{"compound": "rhombohedral LiAgTaNbO₆", "space_group": "No. 146", "method": "DFT (PBE)", "remark": "doubtful", "hole eff. mass (directional harmonic avg.) [m₀]": 1.911}
{"compound": "orthorhombic Cd₃ZnTe₂Se₂", "space_group": "No. 38", "system": "-3.6% [001] uniaxial strain, lateral dimensions fixed", "method": "vdW-DF-cx", "hole eff. mass (directional harmonic avg.) [m₀]": 0.192, "strain energy [meV atom⁻¹]": 7.262, "axial stress under uniaxial loading (tensile positive) [GPa]": -2.249}
{"compound": "tetragonal HfSiO₄", "space_group": "No. 113", "system": "at the lattice parameters of HfTiO₄", "method": "DFT (PBE)", "hole eff. mass (directional harmonic avg.) [m₀]": 2.622}
{"compound": "21R-SiC", "space_group": "No. 160", "system": "(0001)-plane biaxial strain: +2%", "method": "r2SCAN meta-GGA", "hole eff. mass (directional harmonic avg.) [m₀]": 0.487, "experiment": "unstrained SiC (6H, P63mc): hole mass = 1 m_e"}
{"compound": "Ga4P3As", "space_group": "Cm", "system": "+1.5% uniaxial strain along [010]", "method": "DFT (PBEsol)", "hole eff. mass (directional harmonic avg.) [m₀]": 0.168}
{"compound": "rhombohedral In₂Ga₂AlP₅", "space_group": "No. 160", "system": "pressurized to 0.5 GPa", "method": "PBE+D3(BJ)", "hole eff. mass (directional harmonic avg.) [m₀]": 0.218}
{"compound": "orthorhombic Si₃GeSn₂", "space_group": "No. 44", "method": "PBE+D3(BJ)", "remark": "doubtful: the gap is so narrow that the bands may be inverted", "hole eff. mass (directional harmonic avg.) [m₀]": 0.099}
{"compound": "tetragonal LaBiAl₂O₆", "space_group": "No. 121", "system": "pressurized to 1.5 GPa", "method": "DFT (PBEsol)", "remark": "doubtful", "hole eff. mass (directional harmonic avg.) [m₀]": 1.256}